Mo2OsAs7 (molybdenum osmium arsenide) (I4/mmm), (211) facet / DFT (r2SCAN) (remark: on (211), with the saddle 0.26 eV below the gas) / energy barrier for dissociating gaseous H2 on the surface (r²SCAN) 0 eV
KLiTa4Te3 (potassium lithium tantalum telluride) (Cmcm), (010) facet / DFT (r2SCAN) (remark: on the K side of (010), nearest to Li and Te) / energy barrier for dissociating gaseous H2 on the surface (r²SCAN) 1.89 eV / r2SCAN dissociative adsorption energy of H2 (adjacent fragments) 1.85 eV / transition-state (TS) energy for H2 splitting at the r2SCAN level 1.89 eV
Sc3TiAs4 (R-3m), (11-20) surface / DFT (r2SCAN) (remark: on (11−20), with the saddle 0.04 eV below the gas) / energy barrier for dissociating gaseous H2 on the surface (r²SCAN) 0 eV
Y13HfGe7Se7(3-1-24) surface (R3) / DFT (r2SCAN) (remark: on the first side of (3−1−24), with the saddle 0.08 eV below the gas) / energy barrier for dissociating gaseous H2 on the surface (r²SCAN) 0 eV
Pa3GeSe2(001) surface (Immm) / DFT (r2SCAN) (remark: on (001), next to Pa) / energy barrier for dissociating gaseous H2 on the surface (r²SCAN) 0.04 eV / r²SCAN barrier height ΔE‡ for dissociating adsorbed H2 0.31 eV / transition-state (TS) energy for H2 splitting at the r2SCAN level 0.04 eV / r2SCAN dissociative adsorption energy of H2 (adjacent fragments) -0.22 eV
CaPdAs (calcium palladium arsenide) (I41md), (116) facet / DFT (r2SCAN) (remark: on the Pd side of (116), with the saddle 0.21 eV below the gas) / energy barrier for dissociating gaseous H2 on the surface (r²SCAN) 0 eV
Ni2Cu2Zn3Sn (P63/mmc), (0001) surface / DFT (r2SCAN) (remark: on (0001), with the saddle 0.19 eV below the gas) / energy barrier for dissociating gaseous H2 on the surface (r²SCAN) 0 eV
AsTeSe (C2/m), (20-1) surface / DFT (r2SCAN) (remark: on (20−1), next to Se and Te) / energy barrier for dissociating gaseous H2 on the surface (r²SCAN) 1.13 eV / r2SCAN dissociative adsorption energy of H2 (adjacent fragments) 0.75 eV / transition-state (TS) energy for H2 splitting at the r2SCAN level 1.13 eV
NbPt3 (I4/mmm), (112) surface / DFT (r2SCAN) (remark: on (112), next to Nb and Pt) / energy barrier for dissociating gaseous H2 on the surface (r²SCAN) 0.02 eV / r²SCAN barrier height ΔE‡ for dissociating adsorbed H2 0.35 eV / transition-state (TS) energy for H2 splitting at the r2SCAN level 0.02 eV / r2SCAN dissociative adsorption energy of H2 (adjacent fragments) -0.73 eV
Li3Rh4AgCd4Sn4(101) surface (P-42m) / DFT (r2SCAN) (remark: on the LiRh3Cd2Sn2 side of (101), nearest to Rh) / energy barrier for dissociating gaseous H2 on the surface (r²SCAN) 0.08 eV
Sc5ZrC4 (scandium zirconium carbide) (C2/m), (100) facet / the study of a molecule's splitting in DFT (r2SCAN, on a path from the gas that only a learned potential relaxed) (remark: on (100)) / energy barrier for dissociating gaseous H2 on the surface (r²SCAN) 0 eV
ScSi (I41/amd), (001) surface / DFT (r2SCAN) (remark: on (001), next to Sc) / energy barrier for dissociating gaseous H2 on the surface (r²SCAN) 0.35 eV / r²SCAN barrier height ΔE‡ for dissociating adsorbed H2 0.54 eV / transition-state (TS) energy for H2 splitting at the r2SCAN level 0.35 eV / r2SCAN dissociative adsorption energy of H2 (adjacent fragments) -0.45 eV